compound	symmetry	system	theory	remark	surface energy σ [J/m2]
Ba1 Ca1 Ga1 O3 Sc1 Sn1	P4/nmm	(103) surface plane	DFT (r2SCAN)	-	0.78
Al2 Ni1 O6 Ti1	R3	(10-17) surface plane	r2SCAN+U	-	1.56
Mo5 Ru1 V6	Immm	(101) surface plane	DFT (r2SCAN)	-	3.27
Gd3 In1 O6	R-3	(21-31) surface plane	DFT (r2SCAN)	-	1.25
Ba2 Gd5 Sb3 Te4	R-3m	(0001) surface plane	DFT (r2SCAN)	-	0.72
Pd5 Tl3	C2/c	(31-1) surface plane	DFT (r2SCAN)	-	1.00
La1 Ni1 Zn1	P-62m	(10-10) surface plane, no spin	DFT (r2SCAN)	-	1.05
Al1 Pd1 Te2	I-42d	(112) surface plane	r2SCAN+rVV10	-	0.15
TlYW2O8	I-4	(118) surface	DFT (r2SCAN)	perhaps lowered by a distortion	0.33
Ca1 Cu2 Se4 Sn1	I-4	(100) surface plane	DFT (r2SCAN)	-	0.50
Na2Tl5Ag3Mg2Hg2S14	C222	(011) surface	DFT (r2SCAN)	-	0.36
Al1 O3 Rh1	P6_3/mmc	(0001) surface plane	DFT (r2SCAN)	may be polar	2.06
As2S9	I213	(211) surface	r2SCAN+rVV10	perhaps lowered by a distortion	0.11
Bi1 Nb1 O5	Cc	(20-1) surface plane	DFT (r2SCAN)	-	0.67
Ge1 Ni1	P2_13	(100) surface plane, no spin	DFT (r2SCAN)	-	0.54
As4 O1 S1 Sn6	Cm	(010) surface plane	DFT (r2SCAN)	-	0.32
Ba24 I29 Li1 Sb6	Cm	(001) surface plane	DFT (r2SCAN)	-	0.12
TaO	P-62m	(10-11) surface	DFT (r2SCAN)	perhaps lowered by a distortion	0.10
K2FeAlO4	C2221	(110) surface	r2SCAN+U	-	0.99
Cs4 Se3 Zn1	P2_1/m	(100) surface plane	DFT (r2SCAN)	-	0.16
Sr2CoTaO6	P-62c	(10-10) surface, no spin	DFT (r2SCAN)	may be polar	1.87
Ca11 Ge2 Li2 Mg21 O36	P3m1	(10-11) surface plane	DFT (r2SCAN)	-	1.53
Ba1 Hg1 Se2	Pca2_1	(001) surface plane	r2SCAN+rVV10	-	0.50
Ho1 Pb1 Pd2	Fm-3m	(331) surface plane	DFT (r2SCAN)	-	1.14
Hf2 O7 Sr3	Cmc2_1	(100) surface plane	DFT (r2SCAN)	-	0.80
A15 Zr3Sn	Pm-3n	(110) surface	DFT (r2SCAN)	-	1.66
Gd1 Lu1 O4 Rb2	P2/m	(10-1) surface plane	r2SCAN+rVV10	-	0.73
C2 Cs2 O4	Pbam	(011) surface plane	r2SCAN+rVV10	-	0.29
Cd1 Cu4 Th1	F-43m	(311) surface plane	DFT (r2SCAN)	-	1.50
Ir1 V7	I4/mmm	(104) surface plane	DFT (r2SCAN)	-	3.21
Nb1 Re4 Ta3 W2	I4/mmm	(107) surface plane	DFT (r2SCAN)	-	3.65
MgGeO3	R3c	(01-15) surface	DFT (r2SCAN)	-	1.50